Compound  Space group  Case  measured  Method  Remark  γ_surf [J/m2]
In  Im-3m  (001) surface, 11.2 Å film  In (I4/mmm): mean surface energy 0.63 J/m² (generally measured just below melting point)  LDA+SOC  doubtful: it includes the strain energy of another functional's geometry  0.59
Ni (111) surface  Fm-3m, No. 225  5.9 Å film  Ni (Fm-3m): mean surface energy 1.81 J/m² (solid at melting point)  PBEsol  doubtful: it includes the strain energy of another functional's geometry  2.29
TiGeO4  Cmmm  (010) surface, 6.4 Å film  -  PW91  doubtful: it includes the strain energy of another functional's geometry  0.57
HfSi2Ti (010) surface  Pmc21, No. 26  10.3 Å film  -  PBE  -  2.35
HfTiO4  P-421m  (100) surface, 4.7 Å film  -  PBE  doubtful: it includes the strain energy of another functional's geometry  0.89
IrCuAl3  P3m1  (11-20) surface, 4.2 Å film  -  revPBE  doubtful: it includes the strain energy of another functional's geometry  1.55
SiC  P63/mmc  (10-10) surface, 9.9 Å film  SiC (phase not stated): mean surface energy 2.8 J/m² (ceramic)  r²SCAN+rVV10  doubtful: it includes the strain energy of another functional's geometry  3.65
PtRu (11-20) surface  P-6m2, No. 187  9.6 Å film  -  LDA (VWN)  doubtful: it includes the strain energy of another functional's geometry  2.91
trigonal Te  P3121  (0001) surface, 15.9 Å film  -  SevenNet-0+D3(BJ) (machine-learned potential)  doubtful  0.37
CoRuSi4 (110) surface  C2/m, No. 12  3.6 Å film  -  MACE-MPA-0 (machine-learned potential)  -  1.67
α-cristobalite-like CO2 (001) surface  -  7.1 Å film  -  WC  -  -0.15
rock-salt LiCl  Fm-3m  (110) surface, 7.2 Å film  -  optB88-vdW  -  0.53